Computed values

Zr$_4$Pd$_5$In (space group P4/mmm) by HSE06 hybrid DFT -> energy of formation -0.71 eV/atom
PtCu$_5$Al$_4$ (space group P3m1) by HSE06 hybrid DFT -> energy of formation -0.07 eV/atom
CuInSb (space group I4mm) by DFT (PBEsol) -> energy of formation 0.15 eV/atom
ordered Sn$_{0.5}$Ge$_{0.5}$O$_2$ (space group I-4) by HSE06 hybrid DFT -> energy of formation -1.56 eV/atom
ordered Ga$_{0.2}$Al$_{0.8}$As$_{0.2}$Sb$_{0.8}$ (space group Imm2) by r2SCAN meta-GGA -> energy of formation -0.29 eV/atom
In$_5$BP$_3$Sb$_3$ (space group P3m1) by r2SCAN meta-GGA -> energy of formation 0.03 eV/atom
FeRuN$_4$ (space group P2$_1$2$_1$2) by OFR2 (remark: doubtful: it includes the strain energy of another functional's geometry) -> energy of formation 0.03 eV/atom
Mg$_3$WAu$_{12}$ (space group P4/mmm) by TPSS (remark: doubtful: it includes the strain energy of another functional's geometry) -> energy of formation -0.10 eV/atom